Simulation summary

Within r2SCAN+rVV10, a surface Ge atom (bonded to 3 Ge, and to O of the adsorbate; 0.1 Å below the adsorbate-free surface's top heavy atom) beside reacted O3 (turned into HO3 (with H from the slab, on Ge)) on H/Ge(100)-(2×1) (1 ML, one H per dimer atom) (adsorption density 0.78 nm⁻²) (remark: other products may be lower) is found to have a shortest Ge-Ge bond distance of 2.44 Å, a longest Ge–Ge bond length of 2.51 Å and a d(Ge–O_ads) of 1.84 Å.